crystal; space group; system; method; remark; electron affinity [eV]
SnGeS2Se2; Pm; sheet, 3 layers; PBE0@PBE; doubtful; 4.97